- V3O3(PO4) (space group R3m, rhombohedral): HSE06 hybrid DFT electronic contribution to the dielectric constant 3.97, refractive index (RI) 1.99, optical birefringence 0.058, sub-bandgap reflectance 0.110, α_el 15.3 Å³ per formula unit
- LaYIn2Se4 (space group P2/m): HSE06 hybrid DFT electronic contribution to the dielectric constant 7.98, refractive index (RI) 2.82, optical birefringence 0.175, sub-bandgap reflectance 0.228, α_el 39.6 Å³ per formula unit